{"formula": "K3(B12H12)I", "sg": "R-3m", "xc": "r²SCAN", "in-plane electron effective mass m*_ab [m0]": 0.41, "electron effective mass along the c axis [m0]": 0.53}